{"formula": "Hf3TaCN3", "sg": "Pmmm", "xc": "LDA", "N(E) within ~0.2 eV of EF [states/eV per atom]": 0.292}
{"formula": "tetragonal ScPt2Zn", "sg": "I4/mmm, no. 139", "case": "-0.75% uniaxial strain along [100]", "xc": "SCAN+rVV10", "N(E) within ~0.2 eV of EF [states/eV per atom]": 0.274, "mean Fermi speed [10⁵ m/s]": 8.105, "strain energy [meV/atom]": 0.493, "axial stress under uniaxial loading (tensile positive) [GPa]": -1.159}
{"formula": "tetragonal MoSi", "sg": "P4/nmm, no. 129", "xc": "HISS", "N(E) within ~0.2 eV of EF [states/eV per atom]": 0.206, "mean Fermi speed [10⁵ m/s]": 6.231}
{"formula": "tetragonal NiGe (nickel germanide)", "sg": "P4/nmm, no. 129", "xc": "LDA", "N(E) within ~0.2 eV of EF [states/eV per atom]": 0.320, "mean Fermi speed [10⁵ m/s]": 5.910}
{"formula": "trigonal Ti4CN3", "sg": "P-3m1, no. 164", "xc": "GGA-PBEsol", "N(E) within ~0.2 eV of EF [states/eV per atom]": 0.341, "Voigt–Reuss–Hill shear modulus [GPa]": 161.5, "aggregate Young's modulus Y (VRH) [GPa]": 407.1, "elastic stiffness c11 [GPa]": 553.9, "elastic stiffness c12 [GPa]": 164.2, "elastic stiffness c13 [GPa]": 120.1}
{"formula": "orthorhombic Ti3Sn", "sg": "Cmcm, no. 63", "xc": "GGA-PBEsol", "N(E) within ~0.2 eV of EF [states/eV per atom]": 0.954}
{"formula": "orthorhombic Mn5Ga", "sg": "Cmmm, no. 65", "xc": "GGA-PBEsol", "N(E) within ~0.2 eV of EF [states/eV per atom]": 0.991, "spin polarisation near the Fermi level [%]": 39.03, "Voigt–Reuss–Hill shear modulus [GPa]": 101.1, "aggregate Young's modulus Y (VRH) [GPa]": 263.9, "largest on-site spin moment [μB]": 2.635, "Hill-averaged Poisson ratio": 0.304}
{"formula": "tetragonal ScPtPdZn", "sg": "I-4m2, no. 119", "xc": "r2SCAN-L", "N(E) within ~0.2 eV of EF [states/eV per atom]": 0.377, "mean Fermi speed [10⁵ m/s]": 5.734}
{"formula": "orthorhombic Y2AuGe", "sg": "Amm2, no. 38", "case": "on the lattice of Y2PdGe", "xc": "r²SCAN", "N(E) within ~0.2 eV of EF [states/eV per atom]": 0.386, "mean Fermi speed [10⁵ m/s]": 4.144}
{"formula": "tetragonal SrZrPd2", "sg": "P4/mmm, no. 123", "case": "-1% biaxial strain in the (001) plane", "xc": "r²SCAN", "N(E) within ~0.2 eV of EF [states/eV per atom]": 0.632, "mean Fermi speed [10⁵ m/s]": 4.264, "strain energy [meV/atom]": 2.103, "average in-plane normal stress (+ tensile, − compressive) [GPa]": -1.439}
{"formula": "trigonal Ru2CuAl6", "sg": "P-3m1, no. 164", "xc": "r²SCAN", "N(E) within ~0.2 eV of EF [states/eV per atom]": 0.406}
{"formula": "cubic Hf2GaAl", "sg": "Fm-3m, no. 225", "xc": "MS-B86bl", "N(E) within ~0.2 eV of EF [states/eV per atom]": 1.022, "mean Fermi speed [10⁵ m/s]": 4.516}
{"formula": "hexagonal MoCo5", "sg": "P-62m, no. 189", "xc": "GGA-PBEsol", "N(E) within ~0.2 eV of EF [states/eV per atom]": 1.062, "spin polarisation near the Fermi level [%]": -16.35, "Voigt–Reuss–Hill shear modulus [GPa]": 131.2, "aggregate Young's modulus Y (VRH) [GPa]": 338.7, "elastic stiffness c11 [GPa]": 443.8, "elastic stiffness c12 [GPa]": 194.4}
{"formula": "hexagonal Ru2Ir", "sg": "P6_3/mmc, no. 194", "xc": "OFR2", "N(E) within ~0.2 eV of EF [states/eV per atom]": 0.813}
{"formula": "tetragonal Fe2CoGe", "sg": "P4/mmm, no. 123", "xc": "HSE", "N(E) within ~0.2 eV of EF [states/eV per atom]": 0.274, "spin polarisation near the Fermi level [%]": -13.00, "largest on-site spin moment [μB]": 3.184}
{"formula": "ScNb2Mo", "sg": "Immm", "xc": "AM05", "N(E) within ~0.2 eV of EF [states/eV per atom]": 1.304, "mean Fermi speed [10⁵ m/s]": 3.454}
{"formula": "cubic MgTiNi2", "sg": "Fm-3m, no. 225", "xc": "HSE", "N(E) within ~0.2 eV of EF [states/eV per atom]": 0.580, "mean Fermi speed [10⁵ m/s]": 5.304, "Voigt–Reuss–Hill shear modulus [GPa]": 46.68, "aggregate Young's modulus Y (VRH) [GPa]": 125.9, "elastic stiffness c11 [GPa]": 177.1, "elastic stiffness c12 [GPa]": 119.0}
{"formula": "rhombohedral Rh2PtNiAl4", "sg": "R-3m, no. 166", "case": "+4.5% shear strain between [1-100] and [0001]", "xc": "r²SCAN", "N(E) within ~0.2 eV of EF [states/eV per atom]": 0.467, "strain energy [meV/atom]": 0.583, "shear component of the stress tensor [GPa]": 0.618}
{"formula": "hexagonal MgGa", "sg": "P-6m2, no. 187", "xc": "PBEsol+D3(BJ)+SOC", "N(E) within ~0.2 eV of EF [states/eV per atom]": 0.367, "mean Fermi speed [10⁵ m/s]": 12.26}
{"formula": "monoclinic Ag3CuIn2", "sg": "Pm, no. 6", "case": "+0.75% shear strain between [001] and [010]", "xc": "HSE", "N(E) within ~0.2 eV of EF [states/eV per atom]": 0.228, "strain energy [meV/atom]": 0.128, "shear component of the stress tensor [GPa]": 0.267}
{"formula": "tetragonal Tl3BiTe4", "sg": "I4/mmm, no. 139", "xc": "r2SCAN+SOC", "N(E) within ~0.2 eV of EF [states/eV per atom]": 0.500}
{"formula": "VNi6Sn", "sg": "P4/mmm", "xc": "HSE", "N(E) within ~0.2 eV of EF [states/eV per atom]": 0.420, "Voigt–Reuss–Hill shear modulus [GPa]": 92.55, "aggregate Young's modulus Y (VRH) [GPa]": 241.1, "elastic stiffness c11 [GPa]": 301.0, "elastic stiffness c12 [GPa]": 152.5, "elastic stiffness c13 [GPa]": 160.8}
{"formula": "monoclinic Ti2Mo2C3", "sg": "C2/m, no. 12", "xc": "r²SCAN", "N(E) within ~0.2 eV of EF [states/eV per atom]": 0.362}
{"formula": "orthorhombic Si4C3Ge", "sg": "Pmm2, no. 25", "xc": "LDA", "N(E) within ~0.2 eV of EF [states/eV per atom]": 0.101}
{"formula": "orthorhombic TaV3CN", "sg": "Imm2, no. 44", "xc": "HSEsol+SOC", "N(E) within ~0.2 eV of EF [states/eV per atom]": 0.502}
{"formula": "Ni2CuZn", "sg": "C2/m", "case": "on the lattice of Ir2CuZn", "xc": "GGA-PBEsol", "N(E) within ~0.2 eV of EF [states/eV per atom]": 0.856, "mean Fermi speed [10⁵ m/s]": 3.467, "spin polarisation near the Fermi level [%]": -12.89, "largest on-site spin moment [μB]": 0.153}
{"formula": "cubic Ba3Sr", "sg": "Pm-3m, no. 221", "xc": "r²SCAN", "N(E) within ~0.2 eV of EF [states/eV per atom]": 1.519, "mean Fermi speed [10⁵ m/s]": 1.871}
{"formula": "orthorhombic Mo2AsP", "sg": "Pmn2_1, no. 31", "xc": "WC", "N(E) within ~0.2 eV of EF [states/eV per atom]": 0.544}
{"formula": "hexagonal HfAuAl", "sg": "P6_3/mmc, no. 194", "case": "on the lattice of NbAuAl", "xc": "HSE12", "N(E) within ~0.2 eV of EF [states/eV per atom]": 0.511}
{"formula": "hexagonal MoP (molybdenum phosphide)", "sg": "P-6m2, no. 187", "case": "+1.2% shear strain between [11-20] and [0001]", "xc": "MS1", "N(E) within ~0.2 eV of EF [states/eV per atom]": 0.370, "mean Fermi speed [10⁵ m/s]": 6.460, "strain energy [meV/atom]": 1.161, "shear component of the stress tensor [GPa]": 2.169}
{"formula": "trigonal Pt3SSe2Te3", "sg": "P3m1, no. 156", "case": "+3% uniaxial strain along [1-100], other dimensions held", "xc": "LDA", "N(E) within ~0.2 eV of EF [states/eV per atom]": 0.352}
{"formula": "rhombohedral SnTe (tin(II) telluride)", "sg": "R-3m, no. 166", "case": "on the lattice of PtTe", "xc": "rVV10", "N(E) within ~0.2 eV of EF [states/eV per atom]": 0.189, "mean Fermi speed [10⁵ m/s]": 7.103}